Task: estimate the DFT-HSE06 result for Lu(La) in CaLaPdCu (space group F-43m, no. 216) (substituted fraction x = 1/8) (remark: doubtful).
Answer: substitution energy E_sub 0.1 eV

Task: estimate the DFT-r2SCAN result for Sn(As) (4-fold site) in Ba3PAs (space group Cmmm, no. 65) (substituted fraction x = 1/6).
Answer: substitution energy E_sub 1.7 eV

Task: estimate the r2SCAN+SOC result for Zn(Rh)⁰ in Ca2Rh3Zn (space group R-3m, no. 166) (24-atom supercell, referenced to the pure elements).
Answer: energy of formation -0.2 eV

Q: What does vdW-DF2 give for the (100) surface of Nb2Pd (space group Fmmm) (3.6 Å film)?
A: The work function Φ is 3.9 eV.

Task: estimate the DFT-r2SCAN result for a neutral O vacancy (site 3 of 3) in La2MoO6 (space group P21/c) (36-atom cell, from the pure elements) (remark: doubtful: two programs disagree under PBEsol).
Answer: energy of formation 4.2 eV

Task: estimate the SevenNet-0 (machine-learned potential) result for FePtCu2 (space group I-4m2, no. 119).
Answer: elastic stiffness constant C44 64.15 GPa, isotropic Poisson ratio (VRH) 0.380, longitudinal wave velocity of the polycrystalline aggregate 4.157 km/s, aggregate shear-wave velocity VS 1.830 km/s and Debye temperature ΘD from the average sound velocity 262.4 K

Task: estimate the HISS result for ordered MgS0.25Se0.75 (space group Pmn2_1, no. 31).
Answer: theoretical maximum bandgap in the neighbourhood of the Fermi energy 4.293 eV and theoretical energy gap between occupied and unoccupied states 4.293 eV

Q: What does PBEsol+DMFT give for TaNi2Si2 (space group Fmmm)?
A: The maximum long-time d-shell magnetic moment in the paramagnetic phase is 0.032 μB, the largest unscreened (instantaneous) d-shell local moment is 0.944 μB and the effective mass enhancement is 1.107.

Q: What does DFT-r2SCAN give for Al(Mg)⁰ (10-fold site) in BaMg8Al4 (space group I4/mmm, no. 139) (52-atom supercell, referenced to the pure elements)?
A: The energy of formation is 0.0 eV.

Q: What does DFT-PBEsol give for a neutral P vacancy in NiAs-type AlP (space group P63/mmc) (48-atom cell)?
A: The electronic density of states near the Fermi level (within about 0.4 eV) is 0.147 states/eV per atom.

Q: What does DFT (LDA) give for ZrTa2C3 (space group Immm, no. 71)?
A: The electronic density of states near the Fermi level (within about 0.4 eV) is 0.285 states/eV per atom.

Task: estimate the DFT-HSE06 result for ScCuOS(101) surface (space group P4/nmm, no. 129) (13.2 Å thin film).
Answer: electron affinity 2.9 eV

Task: estimate the DFT-r2SCAN result for N(O) (site 2 of 5) in Y2VO5 (space group C2/c, no. 15) (substituted fraction x = 1/20).
Answer: theoretical energy gap between occupied and unoccupied states 0.687 eV

Task: estimate the vdW-DF-C09 result for Ru5Rh(10-10) surface (space group R32, no. 155) (5.4 Å thin film).
Answer: work function Φ 4.5 eV

Task: estimate the DFT-PBEsol result for a (110) film of MgAgBi (thickness of about 12 Å, with substitution of the outermost Ag by Hg).
Answer: work function Φ 4.2 eV

Q: What does DFT-PBEsol give for the (010) surface of La3NPBi (space group P21/m) (4.3 Å film)?
A: The ionization potential (IP) is 3.1 eV.